Calculated properties

Q: What does Meep, on r2SCAN+U with the gap of HSE06 give for orthorhombic Ni3(AsO4)2?
A: The 193 nm extinction ratio as a wire-grid polarizer is 19.6 dB and the TM transmittance of the wire-grid polarizer at 193 nm is 38 %.

Q: What does Meep, on r2SCAN give for MnPdAs in P-62m?
A: The 193 nm extinction ratio as a wire-grid polarizer is 22.7 dB and the TM transmittance of the wire-grid polarizer at 193 nm is 28 %.

Q: What does Meep, on r2SCAN with the gap of VASP's r2SCAN give for Ho6OsO12 in R-3 (gap: own, wavelength: 193, period: 100, width: 30, height: 150)?
A: The 193 nm extinction ratio as a wire-grid polarizer is 14.7 dB and the TM transmittance of the wire-grid polarizer at 193 nm is 36 %.

Q: What does Meep, on r2SCAN with the gap of HSE06 give for antifluorite Rb2O in Fm-3m?
A: The 193 nm extinction ratio as a wire-grid polarizer is 7.0 dB and the TM transmittance of the wire-grid polarizer at 193 nm is 64 %.

Task: estimate the Meep, on r2SCAN result for YNiAg in Cmcm.
Answer: 193 nm extinction ratio as a wire-grid polarizer 11.2 dB and TM transmittance of the wire-grid polarizer at 193 nm 23 %

Task: estimate the Meep, on r2SCAN result for KAg2As2 in I4/mmm.
Answer: 193 nm extinction ratio as a wire-grid polarizer 20.0 dB and TM transmittance of the wire-grid polarizer at 193 nm 27 %

Task: estimate the Meep, on r2SCAN+U with the gap of HSE06 result for LiCrGe2O6 in C2/c.
Answer: 193 nm extinction ratio as a wire-grid polarizer 6.4 dB and TM transmittance of the wire-grid polarizer at 193 nm 66 %

Task: estimate the Meep, on r2SCAN result for Ag6(PF6)F6 in R-3.
Answer: 193 nm extinction ratio as a wire-grid polarizer 5.3 dB and TM transmittance of the wire-grid polarizer at 193 nm 64 %

Task: estimate the Meep, on r2SCAN+D4 result for Sb2Se in P-3m1.
Answer: 193 nm extinction ratio as a wire-grid polarizer 6.1 dB and TM transmittance of the wire-grid polarizer at 193 nm 21 %

Q: What does Meep, on r2SCAN give for Ta8Fe in I4/mmm (gap: HSE06, wavelength: 193, period: 100, width: 30, height: 150)?
A: The 193 nm extinction ratio as a wire-grid polarizer is 21.8 dB and the TM transmittance of the wire-grid polarizer at 193 nm is 41 %.

Q: What does Meep, on r2SCAN give for PrMn2Ge2 in I4/mmm?
A: The 193 nm extinction ratio as a wire-grid polarizer is 20.5 dB and the TM transmittance of the wire-grid polarizer at 193 nm is 30 %.

Q: What does Meep, on r2SCAN with the gap of HSE06 give for AgInAl4Te8 in C2?
A: The 193 nm extinction ratio as a wire-grid polarizer is 21.4 dB and the TM transmittance of the wire-grid polarizer at 193 nm is 31 %.

Task: estimate the Meep, on r2SCAN result for Na5Au10Ga16 in P63/m.
Answer: 193 nm extinction ratio as a wire-grid polarizer 9.0 dB and TM transmittance of the wire-grid polarizer at 193 nm 23 %

Q: What does Meep, on r2SCAN give for fluorite-type NiSi2?
A: The 193 nm extinction ratio as a wire-grid polarizer is 23.2 dB and the TM transmittance of the wire-grid polarizer at 193 nm is 36 %.

Q: What does Meep, on r2SCAN+rVV10 with the gap of HSE06 give for Ba2CdBi2 in Cmc21?
A: The 193 nm extinction ratio as a wire-grid polarizer is 10.0 dB and the TM transmittance of the wire-grid polarizer at 193 nm is 24 %.

Task: estimate the Meep, on r2SCAN with the gap of HSE06 result for SrGaTaO5 in C2/c.
Answer: 193 nm extinction ratio as a wire-grid polarizer 29.9 dB